First-principles data

With HSE12s, we obtain for the (11-20) surface of LaScSe2 [R-3m] (15.9 Å film) a computed band gap Eg of 0.00 eV.
Calculations on the diamond cubic Si (311) surface (13.1 Å film, hydrogen-capped) with r2SCAN yield a surface formation energy with respect to the bulk and H₂ molecules of 0.392 J/m².
Calculations on the RbLiTeCl₆ (11-20) surface [P312, #149] (9.9 Å film) with HSE06 yield a computed band gap Eg of 3.12 eV.
With PBEsol, we obtain for MgScS₂ (magnesium scandium sulfide) [R-3m, #166] a Debye temperature from elastic constants of 540.0 K.
Calculations on a (001) film of MnAl2Ge (about 8 Å thick (on the ordered crystal's own axes), with In for the outermost Al) with HSE06 yield a computed band gap Eg of 0.00 eV.
With r2SCAN, we obtain for a neutral Ga-on-In antisite (next to 1 In and 3 S) in InGaSTe [Pm, #6] (32-atom cell, from the pure elements) (remark: doubtful: it includes the strain energy of another functional's geometry) a formation energy E_f of 0.02 eV.
With PBEsol, we obtain for the Rb₂PoBr₆ (111) surface [Fm-3m, #225] (18.7 Å film) a conduction band minimum below the vacuum level of 3.97 eV.
With HSE06, we obtain for a Cd-on-Ta substitution in rock-salt TaC (1 in 27) an energy of substitution of 5.40 eV.
Calculations on the (100) surface of LaSnO [P4/nmm] (10.1 Å film) with LDA (remark: doubtful: it includes the strain energy of another functional's geometry) yield a surface energy of 0.83 J/m².
Calculations on a (11-20) slab of TiPdGe (titanium palladium germanide) [P-6m2, #187] (10.6 Å film) with HSE06 yield a work function φ of 4.29 eV.
With PBEsol, we obtain for a Te-on-Cl substitution in KO₂Cl [Cmcm, #63] (1 in 8) (remark: doubtful: the result may have an error that comes from the set-up or the analysis) a highest spin moment of any atom of 0.146 Bohr magnetons.
With PBEsol, we obtain for a Na-on-Ca substitution in CaNi₂P₂O₈ [R-3, #148] (1 in 4) (remark: doubtful) a total spin magnetic moment of the cell of 0.003 Bohr magnetons and a highest spin moment of any atom of 1.566 Bohr magnetons.